Computed values

orthorhombic boron nitride (BN) in Fmm2 / PET-OMAD-S (machine-learned potential) (remark: doubtful: it includes the strain energy of another functional's geometry) / ΔE (vs. P63/mmc phase): -4.76 meV per atom
rhombohedral graphite (carbon), input structure: variant 2 in space group R-3m / LDA (VWN) (remark: doubtful: it includes the strain energy of another functional's geometry) / ΔE (vs. P63/mmc phase): 0.22 meV per atom
hexagonal indium monosulfide (InS) in P6_3/mmc, initialized in the NiAs-type phase / r²SCAN+D3(BJ) (remark: doubtful: it includes the strain energy of another functional's geometry) / ΔE (vs. P63/mmc phase): 193.6 meV per atom